Calculated properties

K₂LiSbI₆ in R3, No. 146 by r2SCAN+rVV10 => potassium 3p occupation number per atom 6.0, K 3p-band center vs. VBM (occupied states) -13.06 eV, antimony 5s occupation number per atom 2.0, Sb 5s-band center vs. VBM (occupied states) -8.03 eV, antimony 5p occupation number per atom 2.4, iodine 5p occupation number per atom 5.5
Ti2RhGa in Cmmm by r2SCAN meta-GGA => gallium 4p occupation number per atom 2.6, normalized first moment of the occupied Ga 4p projected density of states about EF -3.02 eV
Ba4Y2Cu7O15 in Cmmm by r2SCAN meta-GGA => barium 5p occupation number per atom 5.9, normalized first moment of the occupied Ba 5p projected density of states about EF -11.14 eV, yttrium 4d occupation number per atom 1.2, normalized first moment of the occupied Y 4d projected density of states about EF -3.67 eV, copper 3d occupation number per atom 9.2, normalized first moment of the occupied Cu 3d projected density of states about EF -2.81 eV
magnesium platinum plutonium oxide (MgPtPuO₆) in P3̄1c, No. 163 by r2SCAN meta-GGA => platinum 5d occupation number per atom 7.5, Pt 5d-band center vs. VBM (occupied states) -4.37 eV, plutonium 6d occupation number per atom 1.5, Pu 6d-band center vs. VBM (occupied states) -4.61 eV, plutonium 5f occupation number per atom 4.8, Pu 5f-band center vs. VBM (occupied states) -1.85 eV
Ti₂Cr₄Ge₃C₃ in C2/c, No. 15 by r2SCAN meta-GGA => titanium 3d occupation number per atom 2.9, normalized first moment of the occupied Ti 3d projected density of states about EF -3.05 eV, chromium 3d occupation number per atom 5.0, normalized first moment of the occupied Cr 3d projected density of states about EF -2.82 eV, germanium 4s occupation number per atom 1.4, normalized first moment of the occupied Ge 4s projected density of states about EF -9.11 eV
C₈H₅F₆NO₄S₂ in Fdd2, No. 43 by r2SCAN+rVV10 => nitrogen 2p occupation number per atom 3.7, N 2p-band center vs. VBM (occupied states) -5.20 eV, sulfur 3p occupation number per atom 1.6, S 3p-band center vs. VBM (occupied states) -7.33 eV, fluorine 2p occupation number per atom 5.2, F 2p-band center vs. VBM (occupied states) -6.22 eV
lithium nickel tungsten oxide (Li₂NiW₂O₈) in P1̄, No. 2 by r2SCAN+U => nickel 3d occupation number per atom 8.2, Ni 3d-band center vs. VBM (occupied states) -2.29 eV, tungsten 5d occupation number per atom 3.0, W 5d-band center vs. VBM (occupied states) -4.23 eV, oxygen 2p occupation number per atom 4.9, O 2p-band center vs. VBM (occupied states) -2.64 eV
Eu-Au-In compound EuAu₂In₄ in Pnma, No. 62 by r2SCAN meta-GGA => indium 5s occupation number per atom 1.2, normalized first moment of the occupied In 5s projected density of states about EF -5.61 eV, indium 5p occupation number per atom 2.0, normalized first moment of the occupied In 5p projected density of states about EF -3.24 eV
ordered Cs₁.₅Rb₀.₅TlBr₃ in C2/m, No. 12 by r2SCAN+rVV10 => thallium 6p occupation number per atom 0.8, bromine 4p occupation number per atom 5.6, Br 4p-band center vs. VBM (occupied states) -1.12 eV
iridium gold antimonide (IrAuSb₄) in P2₁/c, No. 14 by r2SCAN meta-GGA => iridium 5d occupation number per atom 8.1, normalized first moment of the occupied Ir 5d projected density of states about EF -2.84 eV, gold 5d occupation number per atom 9.5, normalized first moment of the occupied Au 5d projected density of states about EF -5.34 eV, antimony 5s occupation number per atom 1.7, normalized first moment of the occupied Sb 5s projected density of states about EF -9.34 eV
LaMgB₅O₁₀ in P2₁/c, No. 14 by r2SCAN meta-GGA => lanthanum 5d occupation number per atom 1.1, La 5d-band center vs. VBM (occupied states) -2.75 eV, lanthanum 4f occupation number per atom 0.2, La 4f-band center vs. VBM (occupied states) -1.80 eV, boron 2p occupation number per atom 1.1, B 2p-band center vs. VBM (occupied states) -5.05 eV
Y6Ir2In in Immm by r2SCAN meta-GGA => yttrium 4d occupation number per atom 2.0, normalized first moment of the occupied Y 4d projected density of states about EF -1.76 eV, iridium 5d occupation number per atom 8.1, normalized first moment of the occupied Ir 5d projected density of states about EF -2.76 eV, indium 5s occupation number per atom 1.2, normalized first moment of the occupied In 5s projected density of states about EF -5.67 eV
Pd-Cu-Bi compound Pd₉Cu₂Bi in P4/mmm, No. 123 by r2SCAN meta-GGA => palladium 4d occupation number per atom 9.3, normalized first moment of the occupied Pd 4d projected density of states about EF -2.64 eV, copper 3d occupation number per atom 9.8, normalized first moment of the occupied Cu 3d projected density of states about EF -2.08 eV, bismuth 6s occupation number per atom 1.7, normalized first moment of the occupied Bi 6s projected density of states about EF -11.31 eV
ordered FeSb₀.₅As₁.₅ in Pm, No. 6 by r2SCAN meta-GGA => arsenic 4s occupation number per atom 1.7, normalized first moment of the occupied As 4s projected density of states about EF -11.01 eV, arsenic 4p occupation number per atom 3.5, normalized first moment of the occupied As 4p projected density of states about EF -3.41 eV
Ti-W-Zn compound Ti₄WZn₃ in P4/mmm, No. 123 by r2SCAN meta-GGA => titanium 3d occupation number per atom 3.1, normalized first moment of the occupied Ti 3d projected density of states about EF -1.48 eV, tungsten 5d occupation number per atom 5.2, normalized first moment of the occupied W 5d projected density of states about EF -1.81 eV, zinc 3d occupation number per atom 9.9, normalized first moment of the occupied Zn 3d projected density of states about EF -7.23 eV
CoRh4CuGa2 in P4/mmm by r2SCAN meta-GGA => cobalt 3d occupation number per atom 7.5, normalized first moment of the occupied Co 3d projected density of states about EF -3.04 eV, rhodium 4d occupation number per atom 8.4, normalized first moment of the occupied Rh 4d projected density of states about EF -2.54 eV, copper 3d occupation number per atom 9.7, normalized first moment of the occupied Cu 3d projected density of states about EF -2.42 eV
Cs2CeScSe4 in P-3m1 by r2SCAN+rVV10 => cesium 5p occupation number per atom 6.0, Cs 5p-band center vs. VBM (occupied states) -9.75 eV, cerium 5d occupation number per atom 1.8, cerium 4f occupation number per atom 1.2, Ce 4f-band center vs. VBM (occupied states) -0.30 eV, scandium 3d occupation number per atom 1.5
cesium potassium manganese chloride (Cs₂KMnCl₆) in I4/mmm, No. 139 by r2SCAN+U+rVV10 => chlorine 3p occupation number per atom 5.6, Cl 3p-band center vs. VBM (occupied states) -1.89 eV
Sr2NiAgP2 in P-6m2 by r2SCAN meta-GGA => nickel 3d occupation number per atom 9.0, normalized first moment of the occupied Ni 3d projected density of states about EF -1.14 eV, silver 4d occupation number per atom 9.8, normalized first moment of the occupied Ag 4d projected density of states about EF -5.46 eV, phosphorus 3p occupation number per atom 4.5, normalized first moment of the occupied P 3p projected density of states about EF -2.67 eV
K2AgCl2F2 in Cmce by r2SCAN meta-GGA => fluorine 2p occupation number per atom 5.7, F 2p-band center vs. VBM (occupied states) -3.38 eV
Pr-Pd-Cd compound Pr₆Pd₁₃Cd₄ in Im3̄m, No. 229 by r2SCAN meta-GGA => praseodymium 5d occupation number per atom 2.2, normalized first moment of the occupied Pr 5d projected density of states about EF -2.53 eV, palladium 4d occupation number per atom 9.4, normalized first moment of the occupied Pd 4d projected density of states about EF -3.03 eV, cadmium 4d occupation number per atom 9.9, normalized first moment of the occupied Cd 4d projected density of states about EF -9.11 eV
K2VO(P2O7) in P4bm by r2SCAN+U => oxygen 2p occupation number per atom 5.0, O 2p-band center vs. VBM (occupied states) -4.08 eV
C₆H₄N₂O₁₀Zn in C2/c, No. 15 by r2SCAN+rVV10 => nitrogen 2p occupation number per atom 1.9, N 2p-band center vs. VBM (occupied states) -7.74 eV, hydrogen 1s occupation number per atom 0.3, H 1s-band center vs. VBM (occupied states) -7.40 eV
Y8FeAg2 in C2/m by r2SCAN meta-GGA => yttrium 4d occupation number per atom 2.1, normalized first moment of the occupied Y 4d projected density of states about EF -1.16 eV, iron 3d occupation number per atom 6.7, normalized first moment of the occupied Fe 3d projected density of states about EF -2.25 eV, silver 4d occupation number per atom 9.7, normalized first moment of the occupied Ag 4d projected density of states about EF -5.19 eV